Hf$_6$NiSe$_2$ [P31m, no. 157] by r2SCAN+rVV10 → D(E) averaged from about 0.4 eV below to about 0.4 eV above E$_F$ 0.548 states/eV per atom
Ta$_4$WC$_2$N$_3$ [P3m1, no. 156] by GGA-PBEsol → D(E) averaged from about 0.4 eV below to about 0.4 eV above E$_F$ 0.289 states/eV per atom
HfNb$_2$TiO$_8$ [Pm, no. 6], $\mathrm{V_{O}}^{×}$ defect (site 1 of 8), 24-atom supercell by HSEsol (remark: doubtful: the average over energy may be far from the value at the Fermi level itself, and can even change the other way) → D(E) averaged from about 0.4 eV below to about 0.4 eV above E$_F$ 0.198 states/eV per atom
Nb$_3$MoRu [C2/c, no. 15], $\mathrm{W_{Mo}}$ defect, site fraction 1/6 by GGA-PBEsol → D(E) averaged from about 0.4 eV below to about 0.4 eV above E$_F$ 0.536 states/eV per atom
Y$_8$C$_3$NS$_4$ [R$\bar{3}$m, no. 166], $\mathrm{V_{C}}^{×}$ defect, 32-atom supercell by r²SCAN → D(E) averaged from about 0.4 eV below to about 0.4 eV above E$_F$ 0.248 states/eV per atom
SrAgZnSi$_2$ [I$\bar{4}$m2, no. 119], $\mathrm{Li_{Zn}}$ defect, site fraction 1/5 by GGA-PBEsol → D(E) averaged from about 0.4 eV below to about 0.4 eV above E$_F$ 0.246 states/eV per atom
TaMo3Se4Te4 [Cm], neutral Mo vacancy (site 1 of 3), 24-atom cell by r²SCAN → D(E) averaged from about 0.4 eV below to about 0.4 eV above E$_F$ 0.455 states/eV per atom
YScPt$_2$ [Fm$\bar{3}$m, no. 225], $\mathrm{Mn_{Sc}}$ defect, site fraction 1/8 by GGA-PBEsol → D(E) averaged from about 0.4 eV below to about 0.4 eV above E$_F$ 0.587 states/eV per atom, spin polarization P close to the Fermi level -5.84 %, cell spin magnetic moment 4.673 Bohr magnetons, max. atomic spin moment m$_s$ 4.260 Bohr magnetons
RuCu3S4 [I-42m], neutral Cu-on-Ru antisite, 32-atom cell by GGA-PBEsol → D(E) averaged from about 0.4 eV below to about 0.4 eV above E$_F$ 0.573 states/eV per atom
NbMoPt$_2$Al$_4$ [Pmm2, no. 25], $\mathrm{Nb_{Mo}}^{×}$ defect, 32-atom supercell by HSE06 (remark: doubtful: a reported test of magnetic order or of stability may not show what is said of it) → D(E) averaged from about 0.4 eV below to about 0.4 eV above E$_F$ 0.400 states/eV per atom
1T-PtSe$_2$ [P$\bar{3}$m1, no. 164], $\mathrm{Li_{Pt}}$ defect, site fraction 1/9 by GFN1-xTB (tight binding) (remark: doubtful: it relaxed to a cell whose proportions differ from the given one's by over 8%) → D(E) averaged from about 0.4 eV below to about 0.4 eV above E$_F$ 0.423 states/eV per atom
Ba$_2$ScZrO$_6$ [Fm$\bar{3}$m, no. 225], $\mathrm{Mo_{Zr}}$ defect, site fraction 1/4 by GGA-PBEsol (remark: doubtful) → D(E) averaged from about 0.4 eV below to about 0.4 eV above E$_F$ 0.548 states/eV per atom